Computed values

A sheet of PbCdTe2 in R3m (1 layer) was studied in HSE06@PBE, where its calculated smallest direct gap equals 1.669 eV.
A neutral N vacancy in In₂GaAlN₄ in I-4 (32-atom simulation cell, with respect to the elemental phases) was studied in DFT-LDA (remark: doubtful: it includes the strain energy of another functional's geometry), where its formation energy equals 3.15 eV.
PbCaH₄ in Pmn2₁ was studied in DFT (PBEsol), where its volume equals 12.4 Å³ per atom.
Within GLLB-SC, PbHgSe₂ in R3m is found to have a calculated band gap of 1.06 eV.
Hf8BN3O4 in R-3m was studied in MACE-MPA-0 (machine-learned potential), where its elastic constant C44 equals 90.92 GPa, its highest zone-centre vibration of the computed cell equals 627.7 cm⁻¹, its Poisson's ratio (Hill average) equals 0.317, its longitudinal speed of sound in a polycrystal equals 5.003 km/s, its transverse speed of sound in a polycrystal equals 2.590 km/s and its elastic Debye temperature equals 376.6 K.
Within DFT (r2SCAN), Mo₇CrN₈ in Cm is found to have a density of states within about 0.4 eV of the Fermi level of 0.403 states/eV per atom.
Within r2SCAN+SOC, a (100)-oriented film of Pd₂GaSb (ca. 7 Å thick, in the ordered crystal's own setting) is found to have a work function of 4.64 eV.
Within HSE06@PBE, β-cristobalite silica in Fd-3m is found to have a calculated band gap of 7.17 eV. In the lab, SiO2 (amorphous, fused silica) shows a band gap of 9.0 eV (298 K).
The (110) surface of CoPt3Ni2 in P4/mmm (7.5 Å film) was studied in DFT-LDA, where its density of states within about 0.2 eV of the Fermi level equals 1.461 states/eV per atom, its spin polarisation near the Fermi level equals -47.33 % and its largest spin moment on one atom equals 1.914 μB.
Within DFT (PBE), Cu₂Al₃ (10-10) in P-3m1 (10.8-Å-thick slab) is found to have a density of states within about 0.2 eV of the Fermi level of 0.374 states/eV per atom.
MnMoO₄ (manganese molybdate) in P2/c was studied in hybrid DFT (HSE06) (remark: not the ground state), where its largest spin moment on one atom equals 2.631 μB.
Within DFT (PBE), Ga3Al2P4As in Imm2 is found to have a bulk modulus of 76 GPa.
Within HSE06@PBE, Mg₂SnGeO₆ in R3 is found to have a calculated band gap of 4.19 eV.
A nanosheet of BiSbSe₂Te in R3m (3 layers thick) was studied in DFT-LDA, where its cleavage energy equals 0.33 J/m².
A H dopant on an O site in B1 zinc oxide (x_H = 25%) was studied in DFT (r2SCAN) (remark: doubtful), where its net spin moment of the cell equals 0.157 μB and its largest spin moment on one atom equals 0.013 μB.
Within DFT (PBEsol), Y₂PtPdBi₂ in R3m (remark: without LO-TO splitting) is found to have a highest zone-center phonon of 180 cm⁻¹.